{"formula": "ε-CoSi", "xc": "PET-OMat-S (machine-learned potential)", "V/N [Å³ per atom]": 10.9}
{"formula": "Sc2SeTe2", "case": "nanosheet", "xc": "LDA", "remark": "without LO-TO splitting", "top zone-centre optical mode [1/cm]": 268}
{"formula": "Pb3HgSe4", "sg": "R-3m, no. 166", "xc": "PET-OMat-S (machine-learned potential)", "V/N [Å³ per atom]": 28.6}
{"formula": "ordered Zr0.5Ti0.5SeS", "sg": "P3m1, no. 156", "case": "(0001) plane strained biaxially by -0.5%", "xc": "LDA", "mean density of states in a window of roughly ±0.4 eV centred on E_F [states/eV per atom]": 0.245}
{"formula": "InAgO", "sg": "Cmme, no. 67", "xc": "LDA", "mean density of states in a window of roughly ±0.4 eV centred on E_F [states/eV per atom]": 0.129}
{"formula": "Fe4RhCo3", "sg": "P4/mmm, no. 123", "case": "under biaxial strain of -3.6% in the (001) plane, other dimensions fixed", "xc": "LDA", "theoretical band gap [eV]": 0.00}
{"formula": "RuTiO4", "sg": "Cmmm", "xc": "PBEsol", "net spin moment [Bohr magnetons per atom]": 0.18}
{"formula": "ZrPtS4", "case": "nanosheet, uniaxial Δa/a_0 = +1.6%, with a the shortest lattice vector", "xc": "revPBE", "ionization energy [eV]": 5.97}
{"formula": "TaRu3C4", "sg": "Cmmm, no. 65", "xc": "PET-OMAD-S (machine-learned potential)", "formation energy [eV per atom]": 0.49}
{"formula": "gamma-Nb5Si3", "case": "(11-20) plane strained biaxially by -3%", "xc": "PBEsol", "perpendicular strain ε_⊥ along the (11-20) normal [%]": 2.482}
{"formula": "Ga6As5Sb", "sg": "Cm, no. 8", "xc": "PBEsol", "unit cell dimension a [Å]": 21.00, "unit cell dimension b [Å]": 4.048, "cell parameter along the c axis [Å]": 6.664, "density [g/cc]": 5.361, "average nearest-neighbor distance ⟨d_NN⟩ [Å]": 2.462, "angle β between the conventional lattice vectors a and c [°]": 90.01}
{"formula": "InSb-IV", "sg": "Cmcm, no. 63", "case": "ε_[001] = +1.6%, uniaxial", "xc": "PBEsol", "longest Sb bond length in the first coordination shell [Å]": 3.726, "mean transverse strain ε_trans [%]": -0.252}